formula & space group & case & method & result \\
\hline
HfNbO4 & Pmmn & +1.5% biaxial strain in the (001) plane & PET-OMAD-S (machine-learned potential) & strain energy 8.303 meV per atom; direction-averaged in-plane stress σ$_{ip}$ (positive for tension) 8.250 GPa \\
CGeTi$_2$ MAX phase & - & ε_[0001] = -2.25%, uniaxial & DFT-PBEsol & strain energy 6.036 meV per atom; axial stress under uniaxial loading (tensile positive) -6.072 GPa \\
scheelite hafnium germanate & - & +6.75% [100]/[001] shear strain & DFT-PBEsol & strain energy 11.69 meV per atom; shear stress 5.338 GPa \\
BYNO (Ba$_2$YNbO$_6$) & Fm$\bar{3}$m & +1% (111) biaxial strain & rev-vdW-DF2 & strain energy 2.497 meV per atom; direction-averaged in-plane stress σ$_{ip}$ (positive for tension) 2.574 GPa \\